First-principles data

* Rb2HgSnTe4 (I-42m), Ca_Rb defect, site fraction 1/8: BLYP (remark: doubtful: it includes the strain energy of another functional's geometry) energy of substitution -0.02 eV
* Bi2S2Se, ultrathin sheet: GGA-PBEsol E_vac − E_CBM 5.35 eV
* Ti4MnCo5 (P4/mmm): GGA-PBEsol elastic modulus C13 131.6 GPa, elastic modulus C33 285.3 GPa, elastic modulus C44 80.49 GPa, highest spin magnetic moment among all atomic sites 3.181 Bohr magnetons, Poisson's ratio from the Hill-averaged bulk and shear moduli 0.317, longitudinal wave velocity of the polycrystalline aggregate 6.315 km s⁻¹
* Sc4Rh2CoZn (R-3m), La substituting for Sc (next to 1 Co, 4 Rh, 6 Sc and 3 Zn), 1 in 16: optB88-vdW (remark: doubtful: it includes the strain energy of another functional's geometry) energy of substitution 1.46 eV
* CaMnF6 (C2/m), (100) surface, 11.7 Å film: r2SCAN+rVV10 total magnetic moment per atom 0.38 μ_B/atom
* CaAu2GaGe (P4/nmm), neutral Au_Ca defect, simulation box of 30 atoms: HSE DOS near EF (about ±0.4 eV) 0.350 states/eV per atom
* FeCo2NiSe6 (R3), Zn substituting for Co (site 1 of 2), 1 in 6: PBEsol+DMFT long-time d-shell moment in the paramagnet (maximum over sites) 0.878 Bohr magnetons, max. instantaneous d moment 1.852 Bohr magnetons
* Rb2MnI6 (Fm-3m), (111)-oriented surface, 19.2 Å thick: HSE computed bandgap energy 0.00 eV
* Zr6AuSn2 (P31m), neutral V_Zr defect (13-fold site), simulation box of 27 atoms: HSE DOS near EF (about ±0.4 eV) 0.765 states/eV per atom
* La2PdZnO6 (R-3), neutral Pd-on-La antisite, 30-atom cell, from the pure elements: SevenNet-l3i5 (machine-learned potential) formation enthalpy 9.04 eV
* In3AlAs4 (R-3m), neutral Al_As defect (next to 6 In), simulation box of 32 atoms: LDA DOS near EF (about ±0.4 eV) 0.439 states/eV per atom
* Sc4Al3N7 (R3m), C_N defect (site 2 of 7), 14.3% C doping: r²SCAN unit cell dimension a 3.051 angstrom, c lattice constant 53.18 angstrom, mean distance between the dopant and its 6 nearest neighbours 2.299 angstrom, per-atom volume change ΔV/V0 1.673 %
* PbAt2 (R-3m), ultrathin sheet, 2 monolayers: HSE E_vac − E_CBM 3.76 eV
* wurtzite-stannite Cu2MnGeSe4, neutral V_Ge defect, 32-atom supercell, referenced to the pure elements: HSE (remark: doubtful: it includes the strain energy of another functional's geometry) formation enthalpy 3.85 eV
* Nb4CuGaC2 (P-6m2), (11-20) surface, 7.8 Å film: HSE12s computed bandgap energy 0.00 eV
* Mg2ZnO3 (Ama2), neutral V_O defect (site 1 of 3), simulation box of 24 atoms: DD-RSH-CAM computed widest band gap in the vicinity of the Fermi level 4.810 eV, computed energy of the lowest unoccupied state relative to the highest occupied state 4.810 eV
* Hf2SiAsTe2 (P-4m2): MVS DOS near EF (about ±0.2 eV) 0.208 states/eV per atom
* Ni9Si2Sb (P4/mmm), Co_Ni defect (site 2 of 4), 5.56% Co doping: r²SCAN unit cell dimension a 3.559 angstrom, c lattice constant 10.52 angstrom, mean distance between the dopant and its 12 nearest neighbours 2.460 angstrom, per-atom volume change ΔV/V0 -0.140 %
* Ti2Si5C7 (R3m), N_C defect (site 6 of 7), 3.57% N doping: N12 (remark: doubtful) total magnetization of the cell 0.253 Bohr magnetons, highest spin magnetic moment among all atomic sites 0.040 Bohr magnetons
* Rb2ZnGe (Cmcm), (010) surface, 19.6 Å film: PET-OMAD-S+D3(BJ) (machine-learned potential) surface energy 0.63 J/m²
* TiAl (P3m1), neutral Al vacancy (site 2 of 5), 40-atom cell: r²SCAN DOS near EF (about ±0.4 eV) 0.809 states/eV per atom
* CsMgInAs2 (C2/m), (010)-oriented surface, 6.6 Å thick: GGA-PBEsol E_vac − EF 3.77 eV
* SnGe9 (Imm2), neutral V_Ge defect (site 5 of 5), simulation box of 30 atoms: GFN1-xTB (tight binding) DOS near EF (about ±0.4 eV) 0.327 states/eV per atom
* LuSeO3F (P21/m), (010)-oriented surface, 10.3 Å thick: GGA-PBEsol computed Eg (direct) 3.656 eV